Relaxed structures from a DFT study of N on Se's site next to a vacancy of Se in ZnSe (F-43m)

They can include metastable forms and reference structures, such as a clean host or a free molecule. Learned potentials proposed many of the starting structures, and made any amorphous part.

A periodic cell (NSe126Zn128, charge +1), relaxed in DD-r2SCAN (15.6% exact exchange):
255
Lattice="-11.3277 11.3277 11.3277 11.3277 -11.3277 11.3277 11.3277 11.3277 -11.3277" pbc="T T T"
Zn 8.507 11.325 -8.504
Se 12.74 9.912 -7.083
Se 7.07 15.573 -7.072
Zn 16.982 5.669 -5.671
Zn 8.508 8.463 -5.717
Zn 5.67 11.321 -5.672
Zn 8.492 14.153 -5.662
Se 7.092 7.072 -4.264
Se 12.735 7.078 -4.261
Se 4.251 9.91 -4.253
Se 9.904 9.892 -4.273
Se 9.947 4.278 -4.234
Se 7.073 12.742 -4.246
Zn 5.626 2.84 -2.798
Zn 11.306 2.831 -2.777
Zn 2.848 5.669 -2.85
Zn 8.501 5.704 -2.799
Zn 14.155 5.671 -2.843
Zn 5.668 8.495 -2.844
Zn 11.33 8.509 -2.842
Zn 8.495 11.316 -2.847
Zn 5.652 14.158 -2.831
Se 4.237 1.406 -1.408
Se 9.912 1.416 -1.38
Se 15.585 1.428 -1.405
Se 18.397 4.248 -1.43
Se 7.081 4.253 -1.417
Se 12.745 4.254 -1.413
Se 4.247 7.088 -1.42
Se 9.922 7.1 -1.402
Se 7.072 9.914 -1.419
Se 4.229 12.747 -1.411
Se 9.907 12.736 -1.424
Se 7.07 15.571 -1.412
Se 4.234 18.403 -1.411
Zn 5.645 -0.014 0.017
Zn 11.342 -0.015 0.028
Zn 17.001 -0.006 0.008
Zn 22.647 -0.002 0.001
Zn 2.822 2.834 0.005
Zn 8.479 2.845 0.028
Zn 14.159 2.834 0.011
Zn 19.817 2.829 -0.012
Zn 5.658 5.675 0.003
Zn 11.332 5.676 0.012
Zn 16.986 5.661 -0.011
Zn 2.827 8.507 -0.007
Zn 8.489 8.512 0.007
Zn 5.655 11.335 -0.005
Zn 2.801 14.172 -0.025
Zn 8.497 14.156 -0.005
Zn 5.65 16.987 0.004
Zn 2.785 19.784 0.01
Se 9.91 -1.422 1.423
Se 1.413 1.416 1.416
Se 7.07 1.408 1.419
Se 12.755 1.409 1.424
Se 18.411 1.42 1.417
Se 4.249 4.247 1.412
Se 9.913 4.256 1.421
Se 15.577 4.252 1.417
Se 1.417 7.077 1.41
Se 7.069 7.094 1.416
Se 12.757 7.096 1.414
Se -1.381 9.898 1.387
Se 4.21 9.945 1.422
Se 9.913 9.92 1.417
Se 7.076 12.744 1.412
Se 1.316 12.82 1.444
Se 4.222 15.576 1.415
Se 1.343 18.351 1.387
Zn 0.009 14.748 2.244
Zn -2.49 16.789 2.494
Zn 5.651 -2.833 2.834
Zn 11.332 -2.838 2.839
Zn 2.83 -0.001 2.833
Zn 8.492 -0.002 2.839
Zn 14.18 -0.018 2.834
Zn 0 2.828 2.836
Zn 5.661 2.832 2.838
Zn 11.328 2.828 2.836
Zn 16.989 2.826 2.832
Zn 2.831 5.653 2.83
Zn 8.489 5.676 2.835
Zn 14.15 5.659 2.83
Zn -0.021 8.441 2.833
Zn 5.65 8.519 2.826
Zn 11.326 8.5 2.831
Zn 8.495 11.334 2.831
Zn 2.814 11.411 2.816
Zn 5.67 14.182 2.809
Zn 2.801 17.017 2.82
Zn 0.012 19.815 2.821
Se 7.072 -1.417 4.25
Se 12.747 -1.418 4.249
Se 18.415 -1.42 4.237
Se 4.249 1.414 4.25
Se 9.911 1.414 4.246
Se 15.577 1.414 4.25
Se 7.083 4.248 4.244
Se 12.74 4.248 4.248
Se -1.416 7.044 4.248
Se 4.258 7.069 4.237
Se 9.912 7.086 4.245
Se 1.429 9.896 4.211
Se 7.076 9.916 4.245
Se 4.255 12.755 4.237
Se 1.316 15.548 4.171
Se -1.438 18.36 4.159
Se 4.229 18.403 4.245
Se 9.907 -4.24 4.256
Se -1.417 1.418 4.25
Se 1.427 4.24 4.255
Se 15.564 7.072 4.258
Se -4.261 9.895 4.273
Se 9.913 12.74 4.251
Zn 2.814 14.176 5.58
Zn -0.002 17.05 5.598
Zn 11.327 -5.659 5.661
Zn 2.83 -2.82 5.662
Zn 8.495 -2.817 5.675
Zn 14.17 -2.834 5.655
Zn 0.001 -0.001 5.663
Zn 5.67 0.008 5.67
Zn 11.328 0.001 5.665
Zn 2.852 2.83 5.682
Zn 8.507 2.84 5.667
Zn 14.157 2.831 5.665
Zn 0.014 5.636 5.679
Zn 16.973 5.648 5.678
Zn 5.674 5.656 5.67
Zn 11.319 5.663 5.666
Zn -2.827 8.432 5.652
Zn 2.867 8.461 5.661
Zn 8.497 8.499 5.665
Zn 14.144 8.491 5.671
Zn 5.669 11.328 5.664
Zn 11.324 11.321 5.67
Zn 0.347 10.97 6.022
Zn -3.182 14.521 5.985
Se -7.044 15.585 7.049
Se 4.21 15.57 7.047
Se 7.072 -4.244 7.078
Se 12.75 -4.244 7.074
Se 4.251 -1.411 7.082
Se 9.904 -1.391 7.099
Se 1.42 1.416 7.082
Se 7.088 1.427 7.084
Se 12.74 1.42 7.08
Se -1.418 4.241 7.086
Se 4.276 4.242 7.103
Se 9.91 4.255 7.083
Se 15.549 4.251 7.102
Se -4.256 7.074 7.086
Se 1.421 7.079 7.082
Se 7.077 7.084 7.076
Se 12.736 7.076 7.086
Se -7.082 9.91 7.082
Se -1.452 9.88 7.112
Se 4.241 9.916 7.076
Se 9.915 9.902 7.09
Se -4.261 12.718 7.096
Se 7.076 12.747 7.076
Se 1.429 12.781 7.096
Zn 8.489 -5.671 8.48
Zn 5.668 -2.82 8.497
Zn 11.33 -2.822 8.483
Zn 2.843 0.009 8.498
Zn 14.158 0.002 8.484
Zn 8.508 0.053 8.529
Zn 0.005 2.825 8.502
Zn 11.34 2.843 8.504
Zn 5.726 2.853 8.54
Zn -2.839 5.648 8.502
Zn 2.85 5.656 8.504
Zn 8.484 5.672 8.507
Zn 14.112 5.654 8.536
Zn 0.008 8.447 8.545
Zn -5.679 8.487 8.505
Zn 5.668 8.493 8.499
Zn 11.32 8.471 8.52
Zn 2.868 11.331 8.531
Zn 8.497 11.327 8.493
Zn 5.65 14.166 8.473
Zn -2.827 11.34 8.56
Se 12.757 -7.078 9.896
Se 9.921 -4.261 9.892
Se 4.247 -4.244 9.904
Se 1.422 -1.41 9.908
Se 7.092 -1.4 9.92
Se 12.735 -1.403 9.913
Se 4.26 1.436 9.912
Se 1.42 4.247 9.914
Se -1.428 7.062 9.93
Se 4.259 7.075 9.917
Se 9.905 7.057 9.935
Se -4.256 9.906 9.918
Se 1.421 9.91 9.913
Se 7.077 9.916 9.908
Se 12.736 9.906 9.916
Se 9.89 1.505 9.96
Se 7.158 4.237 9.978
Se 12.671 4.277 9.968
Zn 11.332 -5.676 11.316
Zn 8.501 -2.864 11.288
Zn 2.848 -2.814 11.323
Zn 0 0.003 11.323
Zn 5.701 0.065 11.315
Zn 11.326 0.066 11.269
Zn 2.843 2.843 11.338
Zn 0.006 5.65 11.342
Zn 5.708 5.672 11.32
Zn -2.839 8.49 11.344
Zn 2.849 8.487 11.336
Zn 8.484 8.485 11.32
Zn 8.838 3.17 11.531
Zn 11.042 5.502 11.489
Se 9.913 -7.085 12.735
Se 7.081 -4.246 12.739
Se 4.284 -1.385 12.734
Se 1.417 1.42 12.739
Se 7.172 1.532 12.709
Se -1.42 4.243 12.749
Se 4.275 4.248 12.744
N 9.939 4.333 12.659
Se -4.258 7.076 12.748
Se 1.42 7.078 12.744
Se -7.106 9.89 12.741
Se 4.276 9.889 12.75
Se 9.91 9.909 12.737
Se 7.158 7.014 12.755
Zn 8.146 -0.321 13.798
Zn 8.479 -5.692 14.146
Zn 2.823 -0.005 14.146
Zn 2.843 5.654 14.149
Zn 5.726 8.452 14.139
Zn 5.626 -2.865 14.152
Zn 0 2.828 14.164
Zn 5.671 2.819 14.173
Zn -2.831 5.669 14.164
Se 7.172 4.283 15.46
Se 1.419 -1.413 15.575
Se 4.237 1.426 15.566
Se -4.252 4.252 15.575
Se 1.417 4.253 15.572
Se 4.26 7.08 15.556
Zn 5.701 5.677 16.927
Zn 5.608 0.013 16.979
Zn -2.833 2.833 16.985
Zn 2.823 2.846 16.997
Se 1.419 1.417 18.405
Se -1.415 4.247 18.4
Zn 2.816 -0.007 19.828
Zn -0.001 2.833 19.82
Se -1.416 1.419 21.233

A periodic cell (NSe126Zn128, charge -1), relaxed in DD-r2SCAN (15.6% exact exchange):
255
Lattice="-11.3277 11.3277 11.3277 11.3277 -11.3277 11.3277 11.3277 11.3277 -11.3277" pbc="T T T"
Se 7.083 9.9 -7.082
Se 12.744 9.904 -7.077
Se 9.909 12.742 -7.078
Zn 16.991 5.653 -5.653
Zn 8.507 8.475 -5.675
Zn 14.152 8.474 -5.658
Zn 5.665 11.319 -5.661
Zn 8.489 14.16 -5.657
Se 7.1 7.042 -4.268
Se 12.722 7.02 -4.287
Se 9.914 9.9 -4.251
Se 4.254 9.896 -4.247
Se 7.069 12.743 -4.237
Se 4.243 15.565 -4.244
Zn 8.527 5.556 -2.929
Zn 11.33 8.457 -2.853
Zn 2.844 5.666 -2.838
Zn 14.158 5.653 -2.839
Zn 5.678 8.467 -2.846
Zn 2.83 11.302 -2.809
Zn 8.493 11.319 -2.833
Zn 5.633 14.147 -2.801
Zn 2.817 16.937 -2.788
Se 9.899 7.024 -1.466
Se 7.089 4.238 -1.43
Se 12.733 4.233 -1.431
Se 1.413 4.264 -1.409
Se 4.245 7.086 -1.413
Se 7.079 9.896 -1.423
Se 12.742 9.892 -1.429
Se 4.217 12.732 -1.385
Se 1.446 15.496 -1.358
Se 7.076 15.565 -1.411
Se 4.236 18.387 -1.404
Se 1.41 21.234 -1.411
Se 1.392 9.993 -1.332
Zn 5.655 0 0.006
Zn 11.316 0.004 -0.005
Zn 22.648 -0.001 0
Zn 2.837 2.839 -0.005
Zn 8.5 2.823 -0.006
Zn 14.162 2.833 -0.01
Zn 0.004 5.699 0.017
Zn 5.67 5.666 -0.012
Zn 11.324 5.655 -0.012
Zn 2.835 8.537 -0.003
Zn 8.496 8.46 -0.03
Zn 5.641 11.302 0.001
Zn 11.33 11.316 -0.007
Zn 8.492 14.147 0.005
Zn 5.62 16.937 0.015
Zn 2.825 19.811 0.007
Zn 2.644 13.848 0.188
Zn 0.277 11.625 0.289
Se 4.243 -1.421 1.422
Se 1.418 1.417 1.414
Se 7.075 1.419 1.422
Se 12.747 1.413 1.417
Se 18.396 1.41 1.402
Se -1.416 4.256 1.416
Se 4.241 4.264 1.419
Se 9.901 4.254 1.419
Se 15.587 4.259 1.405
Se 1.4 7.128 1.432
Se 7.05 7.103 1.42
Se 12.744 7.077 1.407
Se 9.907 9.893 1.398
Se 4.164 9.993 1.44
Se 7.072 12.737 1.412
N 1.48 12.76 1.351
Se -1.328 15.487 1.435
Se 4.19 15.496 1.386
Se 1.417 18.386 1.414
Se -1.369 10.151 1.543
Zn 0.547 14.137 2.285
Zn 2.543 11.625 2.555
Zn 11.333 -2.835 2.834
Zn 2.832 -0.001 2.839
Zn 8.494 -0.002 2.834
Zn 14.167 -0.012 2.83
Zn 19.817 -0.003 2.828
Zn -0.001 2.837 2.833
Zn 5.656 2.842 2.834
Zn 11.327 2.835 2.831
Zn 16.994 2.835 2.827
Zn -2.82 5.689 2.839
Zn 2.815 5.699 2.827
Zn 8.474 5.678 2.828
Zn 14.171 5.672 2.83
Zn 11.326 8.493 2.827
Zn -0.007 8.598 2.838
Zn 5.599 8.554 2.812
Zn 8.492 11.325 2.819
Zn 5.638 14.161 2.834
Zn 2.854 16.955 2.821
Zn 0.007 19.807 2.825
Zn -2.788 16.892 2.863
Zn -2.569 11.577 3.286
Se 15.581 1.412 4.244
Se -4.244 4.254 4.243
Se 1.416 4.256 4.248
Se 12.75 4.251 4.245
Se -1.411 7.115 4.243
Se 9.906 7.08 4.248
Se 7.068 9.918 4.238
Se 1.288 10.151 4.201
Se 4.181 12.727 4.167
Se 1.396 15.487 4.16
Se 7.077 15.57 4.249
Se -1.405 18.384 4.237
Se 4.244 18.39 4.248
Se 9.912 -4.248 4.253
Se 7.079 -1.422 4.253
Se 12.762 -1.434 4.253
Se 4.252 1.414 4.258
Se 9.911 1.416 4.25
Se 7.057 4.269 4.256
Se 4.186 7.151 4.252
Se 12.742 9.903 4.252
Se -4.215 9.951 4.27
Se -4.104 15.406 4.285
Zn -0.454 11.577 5.401
Zn -2.532 13.603 5.364
Zn 5.62 5.709 5.649
Zn 2.719 8.66 5.583
Zn 5.612 11.351 5.604
Zn 2.813 14.117 5.633
Zn -5.566 16.884 5.633
Zn -0.032 16.892 5.62
Zn 11.332 -5.65 5.686
Zn 14.189 -2.867 5.663
Zn 8.502 -2.828 5.679
Zn 0.004 -0.003 5.67
Zn 5.674 -0.002 5.682
Zn 11.341 -0.003 5.668
Zn 2.831 2.838 5.666
Zn 8.484 2.837 5.665
Zn 14.154 2.819 5.668
Zn -0.007 5.689 5.651
Zn 11.323 5.659 5.666
Zn 16.984 5.657 5.667
Zn -2.853 8.497 5.685
Zn 8.481 8.5 5.657
Zn 14.152 8.475 5.675
Zn -5.669 11.305 5.693
Zn 11.325 11.326 5.665
Se -1.453 15.406 6.936
Se 1.413 7.132 7.039
Se -1.438 9.951 7.047
Se -4.214 12.721 7.045
Se 1.285 12.718 6.954
Se 9.904 -7.059 7.102
Se 7.08 -4.243 7.094
Se 12.74 -4.224 7.109
Se 4.251 -1.428 7.088
Se 9.922 -1.41 7.091
Se 1.43 1.41 7.091
Se 7.1 1.41 7.103
Se 12.747 1.409 7.087
Se 9.91 4.242 7.082
Se -1.411 4.254 7.076
Se 4.248 4.256 7.082
Se -4.259 7.066 7.091
Se 7.066 7.085 7.08
Se 12.745 7.051 7.1
Se 4.216 9.942 7.052
Se 9.907 9.906 7.081
Se 7.056 12.738 7.06
Se -7.066 15.566 7.071
Se 4.225 15.554 7.062
Zn 2.742 11.358 8.411
Zn -0.001 14.154 8.449
Zn 11.326 -8.486 8.504
Zn 8.51 -5.618 8.54
Zn 5.687 -2.813 8.525
Zn 2.857 -0.001 8.521
Zn 8.556 0.023 8.547
Zn 0.005 2.835 8.494
Zn 5.67 2.833 8.506
Zn 11.325 2.833 8.522
Zn -2.835 5.657 8.503
Zn 2.821 5.698 8.467
Zn 8.485 5.653 8.496
Zn -5.677 8.479 8.509
Zn -0.011 8.533 8.457
Zn 5.634 8.515 8.472
Zn 11.325 8.484 8.497
Zn -8.502 11.328 8.504
Zn -2.861 11.305 8.501
Zn 8.477 11.326 8.485
Zn -5.629 14.145 8.461
Zn 5.654 14.161 8.489
Zn 11.348 -2.774 8.561
Se 7.078 -7.071 9.911
Se 4.251 -4.247 9.908
Se 7.107 -1.386 9.943
Se -1.412 1.412 9.907
Se 7.098 4.226 9.935
Se 1.427 4.259 9.9
Se -1.412 7.094 9.895
Se 4.251 7.08 9.908
Se 9.911 7.063 9.915
Se -4.264 9.895 9.931
Se 1.407 9.923 9.899
Se 7.071 9.9 9.909
Se -7.069 12.749 9.901
Se -1.421 12.739 9.902
Se 4.209 12.733 9.872
Se 9.902 12.742 9.907
Se 9.907 -4.177 9.973
Se 4.287 1.405 9.951
Se 9.993 1.399 9.979
Zn 8.493 -8.49 11.329
Zn 5.693 -5.63 11.338
Zn 2.845 -2.826 11.331
Zn 2.841 2.833 11.326
Zn 8.527 2.789 11.346
Zn 11.339 5.627 11.305
Zn 0.002 5.672 11.317
Zn 5.671 5.652 11.33
Zn -2.843 8.475 11.335
Zn 2.828 8.502 11.315
Zn 8.49 8.474 11.335
Zn 5.639 11.326 11.303
Zn 8.576 -2.668 11.441
Zn 5.749 0.03 11.417
Se 7.121 -4.196 12.746
Se 1.415 1.413 12.74
Se -1.413 4.251 12.737
Se -4.269 7.051 12.742
Se 1.425 7.077 12.743
Se -1.42 9.903 12.745
Se 4.26 9.892 12.745
Se 9.908 9.904 12.744
Se 4.26 -1.405 12.752
Se 4.263 4.233 12.754
Se 7.119 7.02 12.765
Se 7.206 1.39 12.875
Zn 5.702 -2.794 14.171
Zn 2.837 0.004 14.171
Zn 0.001 2.835 14.16
Zn 5.711 2.826 14.161
Zn -2.834 5.659 14.164
Zn 2.844 5.655 14.163
Zn -5.665 8.484 14.162
Zn 5.685 8.457 14.157
Se 4.264 -4.234 15.571
Se -1.418 1.416 15.576
Se 4.257 1.411 15.58
Se 1.413 4.254 15.586
Se 4.297 7.024 15.588
Zn -2.833 2.837 17.003
Zn 2.838 2.823 16.987
Se 4.229 -1.433 18.424
Se 1.41 1.419 18.413

A periodic cell (NSe126Zn128, charge -1), relaxed in r2SCAN:
255
Lattice="-11.333 11.333 11.333 11.333 -11.333 11.333 11.333 11.333 -11.333" pbc="T T T"
Se 7.086 9.905 -7.085
Se 12.749 9.908 -7.08
Se 9.914 12.748 -7.081
Zn 16.998 5.655 -5.656
Zn 8.511 8.479 -5.678
Zn 14.159 8.477 -5.661
Zn 5.667 11.324 -5.664
Zn 8.493 14.167 -5.66
Se 7.104 7.045 -4.271
Se 12.727 7.023 -4.29
Se 9.919 9.905 -4.253
Se 4.256 9.901 -4.249
Se 7.072 12.749 -4.239
Se 4.245 15.572 -4.247
Zn 8.531 5.557 -2.933
Zn 11.336 8.461 -2.855
Zn 2.845 5.668 -2.839
Zn 14.164 5.655 -2.84
Zn 5.681 8.471 -2.848
Zn 2.832 11.307 -2.809
Zn 8.497 11.324 -2.834
Zn 5.636 14.153 -2.802
Zn 2.819 16.946 -2.79
Se 9.904 7.026 -1.468
Se 7.093 4.24 -1.431
Se 12.739 4.235 -1.432
Se 1.414 4.266 -1.41
Se 4.247 7.089 -1.414
Se 7.082 9.901 -1.423
Se 12.748 9.896 -1.429
Se 4.218 12.739 -1.385
Se 1.447 15.503 -1.359
Se 7.08 15.572 -1.411
Se 4.238 18.396 -1.405
Se 1.41 21.244 -1.411
Se 1.392 9.997 -1.332
Zn 5.658 0.001 0.006
Zn 11.321 0.005 -0.005
Zn 22.658 -0.001 0
Zn 2.839 2.841 -0.006
Zn 8.505 2.824 -0.006
Zn 14.168 2.834 -0.01
Zn 0.005 5.702 0.017
Zn 5.673 5.668 -0.012
Zn 11.33 5.658 -0.013
Zn 2.836 8.541 -0.003
Zn 8.5 8.464 -0.031
Zn 5.642 11.307 0.002
Zn 11.335 11.321 -0.007
Zn 8.495 14.153 0.005
Zn 5.623 16.946 0.014
Zn 2.827 19.82 0.007
Zn 2.644 13.858 0.189
Zn 0.274 11.628 0.288
Se 4.244 -1.422 1.423
Se 1.418 1.417 1.415
Se 7.078 1.42 1.422
Se 12.753 1.414 1.418
Se 18.404 1.411 1.402
Se -1.417 4.258 1.417
Se 4.243 4.266 1.419
Se 9.906 4.256 1.42
Se 15.594 4.262 1.405
Se 1.401 7.133 1.433
Se 7.053 7.106 1.42
Se 12.75 7.08 1.408
Se 9.911 9.898 1.398
Se 4.165 9.997 1.442
Se 7.075 12.743 1.413
N 1.482 12.763 1.351
Se -1.329 15.494 1.437
Se 4.192 15.503 1.386
Se 1.418 18.395 1.415
Se -1.371 10.159 1.547
Zn 0.549 14.144 2.284
Zn 2.545 11.628 2.559
Zn 11.338 -2.837 2.835
Zn 2.833 -0.001 2.841
Zn 8.498 -0.002 2.836
Zn 14.173 -0.012 2.831
Zn 19.826 -0.002 2.829
Zn -0.001 2.838 2.834
Zn 5.658 2.844 2.835
Zn 11.332 2.837 2.832
Zn 17.001 2.837 2.828
Zn -2.82 5.692 2.841
Zn 2.816 5.702 2.829
Zn 8.478 5.68 2.829
Zn 14.178 5.675 2.832
Zn 11.331 8.497 2.828
Zn -0.006 8.603 2.839
Zn 5.602 8.557 2.813
Zn 8.496 11.33 2.82
Zn 5.641 14.167 2.836
Zn 2.855 16.962 2.822
Zn 0.007 19.817 2.826
Zn -2.79 16.899 2.866
Zn -2.56 11.592 3.305
Se 15.588 1.413 4.246
Se -4.246 4.256 4.245
Se 1.416 4.258 4.25
Se 12.756 4.253 4.247
Se -1.411 7.119 4.245
Se 9.911 7.083 4.25
Se 7.072 9.922 4.239
Se 1.285 10.159 4.204
Se 4.183 12.732 4.169
Se 1.396 15.494 4.162
Se -1.406 18.393 4.239
Se 4.246 18.398 4.25
Se 9.916 -4.25 4.255
Se 7.082 -1.423 4.255
Se 12.768 -1.435 4.255
Se 4.254 1.415 4.26
Se 9.916 1.417 4.252
Se 7.06 4.271 4.258
Se 4.187 7.155 4.254
Se 12.748 9.908 4.254
Se -4.215 9.958 4.272
Se -4.102 15.409 4.289
Se 7.081 15.577 4.252
Zn -0.472 11.592 5.393
Zn -2.525 13.591 5.358
Zn 2.718 8.665 5.586
Zn 5.615 11.356 5.607
Zn 2.813 14.123 5.636
Zn -5.567 16.89 5.635
Zn -0.033 16.899 5.623
Zn 11.337 -5.653 5.688
Zn 14.197 -2.869 5.666
Zn 8.506 -2.829 5.681
Zn 0.004 -0.002 5.673
Zn 5.677 -0.002 5.685
Zn 11.347 -0.003 5.67
Zn 2.832 2.839 5.669
Zn 8.488 2.839 5.668
Zn 14.161 2.82 5.671
Zn -0.008 5.692 5.653
Zn 5.622 5.713 5.652
Zn 11.328 5.661 5.669
Zn 16.992 5.659 5.67
Zn -2.855 8.502 5.688
Zn 8.485 8.504 5.66
Zn 14.158 8.479 5.677
Zn -5.672 11.31 5.695
Zn 11.33 11.331 5.668
Se -1.456 15.409 6.936
Se 1.413 7.135 7.042
Se -1.439 9.958 7.048
Se -4.214 12.727 7.047
Se 1.281 12.723 6.953
Se 9.908 -7.062 7.106
Se 7.083 -4.245 7.097
Se 12.746 -4.227 7.113
Se 4.252 -1.429 7.092
Se 9.927 -1.411 7.094
Se 1.431 1.411 7.095
Se 7.103 1.411 7.107
Se 12.753 1.41 7.091
Se 9.915 4.244 7.086
Se -1.412 4.256 7.079
Se 4.25 4.258 7.085
Se -4.261 7.069 7.094
Se 7.069 7.088 7.083
Se 12.751 7.054 7.104
Se 4.218 9.947 7.055
Se 9.911 9.911 7.084
Se 7.06 12.744 7.063
Se -7.069 15.573 7.073
Se 4.226 15.56 7.065
Zn 2.741 11.364 8.413
Zn 11.331 -8.489 8.508
Zn 8.514 -5.62 8.545
Zn 5.69 -2.815 8.529
Zn 2.859 -0.001 8.525
Zn 0.005 2.837 8.498
Zn 5.673 2.834 8.51
Zn 11.33 2.834 8.525
Zn -2.837 5.659 8.507
Zn 2.823 5.701 8.471
Zn 8.489 5.655 8.501
Zn -5.68 8.483 8.513
Zn -0.011 8.539 8.46
Zn 5.637 8.519 8.476
Zn 11.33 8.488 8.501
Zn -8.506 11.334 8.508
Zn -2.862 11.31 8.505
Zn 8.481 11.331 8.49
Zn -5.63 14.152 8.464
Zn -0.001 14.161 8.451
Zn 5.656 14.167 8.493
Zn 11.353 -2.776 8.564
Zn 8.559 0.023 8.551
Se 7.081 -7.075 9.916
Se 4.253 -4.249 9.913
Se 7.111 -1.386 9.948
Se -1.413 1.413 9.911
Se 7.101 4.227 9.94
Se 1.428 4.262 9.905
Se -1.412 7.098 9.899
Se 4.253 7.084 9.913
Se 9.916 7.065 9.92
Se -4.266 9.9 9.935
Se 1.408 9.928 9.903
Se 7.074 9.904 9.914
Se -1.421 12.745 9.906
Se 4.209 12.739 9.876
Se 9.906 12.748 9.912
Se -7.072 12.755 9.905
Se 9.912 -4.178 9.979
Se 4.291 1.406 9.957
Se 9.997 1.399 9.984
Zn 8.497 -8.494 11.334
Zn 5.695 -5.632 11.343
Zn 2.846 -2.827 11.337
Zn 2.843 2.834 11.331
Zn 11.344 5.629 11.311
Zn 0.002 5.675 11.321
Zn 5.673 5.655 11.335
Zn -2.844 8.479 11.341
Zn 2.829 8.506 11.32
Zn 8.494 8.477 11.34
Zn 5.641 11.332 11.307
Zn 8.58 -2.668 11.448
Zn 5.753 0.031 11.425
Zn 8.531 2.79 11.353
Se 1.416 1.414 12.746
Se -1.414 4.253 12.743
Se -4.27 7.054 12.748
Se 1.425 7.08 12.749
Se 9.913 9.908 12.75
Se 7.124 -4.198 12.753
Se 4.263 -1.405 12.758
Se 4.265 4.235 12.761
Se 7.123 7.023 12.772
Se -1.421 9.908 12.752
Se 4.262 9.897 12.751
Se 7.213 1.39 12.885
Zn 5.706 -2.794 14.177
Zn 2.838 0.005 14.178
Zn 0.001 2.837 14.167
Zn 5.715 2.828 14.167
Zn -2.836 5.661 14.171
Zn 2.846 5.658 14.169
Zn -5.668 8.488 14.169
Zn 5.688 8.461 14.163
Se 4.267 -4.235 15.579
Se -1.419 1.417 15.583
Se 4.26 1.412 15.587
Se 1.413 4.256 15.593
Se 4.301 7.026 15.595
Zn -2.834 2.839 17.012
Zn 2.84 2.824 16.994
Se 4.231 -1.433 18.432
Se 1.411 1.42 18.421
